Task: estimate the r2SCAN result for Co2Ni3Ru3 (Immm).
Answer: average distance from Ru to its 12 nearest neighbors 2.562 Å